DFT results

the gas-phase reaction InEt3 + H2O → InEt2(OH) + C2H6 was studied in PBE0-D3(BJ), where its magnitude of the imaginary vibrational frequency at the first-order saddle point equals 1311 cm-1, its TS O-H bond distance (cleaving bond) equals 1.212 Å, its TS In-C bond distance (cleaving bond) equals 2.449 Å, its TS C-H bond distance (bond being made) equals 1.449 Å and its TS In-O bond distance (bond being made) equals 2.238 Å.
the gas-phase reaction Hf(OEt)4 + NH3 → Hf(NH2)(OEt)3 + EtOH was studied in PBE0-D3(BJ), where its magnitude of the imaginary vibrational frequency at the first-order saddle point equals 128 cm-1, its TS N-H bond distance (cleaving bond) equals 1.553 Å, its TS Hf-O bond distance (cleaving bond) equals 2.258 Å, its TS O-H bond distance (bond being made) equals 1.049 Å and its TS Hf-N bond distance (bond being made) equals 2.209 Å.
Within PBE0-D3(BJ), the gas-phase reaction AlH2(iBu) → AlH3 + Me2C=CH2 is found to have a magnitude of the imaginary vibrational frequency at the first-order saddle point of 676 cm-1, a TS C-H bond distance (cleaving bond) of 1.746 Å, a TS Al-C bond distance (cleaving bond) of 2.104 Å and a TS Al-H bond distance (bond being made) of 1.658 Å.
Within PBE0-D3(BJ), the gas-phase reaction CoCl2 + H2 → CoHCl + HCl is found to have a magnitude of the imaginary vibrational frequency at the first-order saddle point of 148 cm-1, a H···H separation in the TS geometry for the bond undergoing cleavage of 1.656 Å, a TS Co-Cl bond distance (cleaving bond) of 2.579 Å, a TS Cl-H bond distance (bond being made) of 1.329 Å and a TS Co-H bond distance (bond being made) of 1.600 Å.